First-principles data

Crystal & Method & Remark & Result \\
\hline
Ti monomer at an A step (square microfacet) on Pt(111) & r2SCAN+rVV10 & this method missed its lab check on barriers; the slab's magnetism may be an artefact & energy barrier for adatom hops across the upper terrace 0.206 eV; diffusion barrier for hopping along the lower step edge 0.839 eV; Ehrlich–Schwoebel barrier for exchange (step-descent saddle energy minus terrace saddle energy) -0.034 eV \\
isolated Mg adatom at a close-packed step edge of Rh(100) & GGA-PBEsol & the same calculation in r2SCAN+rVV10 missed its lab check on barriers & energy barrier for adatom hops across the upper terrace 0.530 eV; diffusion barrier for hopping along the lower step edge 0.347 eV; step-down diffusion barrier via the hopping mechanism, relative to the upper-edge site 0.919 eV; Ehrlich-Schwoebel (ES) barrier, hopping mechanism, as descent saddle minus terrace saddle 0.476 eV \\